DFT results

As1 Ca1 Li2 P1 (Fmm2, #42), I4mm ordering by TASK -> calculated VBM–CBM gap 0.38 eV
As2 Be4 K1 P1 (R-3m, #166), using the RbBe4As2P cell parameters by HSE06 hybrid DFT -> calculated VBM–CBM gap 0.77 eV
Mo6 Nb2 Ta1 (C2/m, #12), -4.5% [100] uniaxial strain by HSE06 hybrid DFT -> calculated VBM–CBM gap 0.00 eV
LiAgBa2Te2F2 (P-4m2), on the lattice of LiAgPb2Te2F2 by HSE06 hybrid DFT -> calculated VBM–CBM gap 2.91 eV